DFT results

PBE run on La₅As₂Te [I4/mcm] finished: density = 6.76 g/cm³, cohesive energy = 4.81 eV/atom, states at Fermi level = 1.24 per eV per atom
r2SCAN+rVV10 run on titanium(III) oxyfluoride [Cmmm] finished: density = 4.01 g/cm³, energy above competing phases = 79 meV/atom, cohesive energy = 6.24 eV/atom [expt.: TiOF (rutile, P42/mnm): density 4.22 g/cm³ (X-ray density, X-ray cell)]
r²SCAN run on Cd2SiS4 [I-42m] finished: density = 3.65 g/cm³, energy above competing phases = -1 meV/atom, cohesive energy = 3.46 eV/atom
PBE run on lanthanum trifluoride [Fm3̄m] finished: density = 6.44 g/cm³, cohesive energy = 5.89 eV/atom [expt.: LaF3 (P-3c1): cohesive energy 6.13 eV per atom (heats of formation); LaF3 (hexagonal, P-3c1): density 5.94 g/cm³]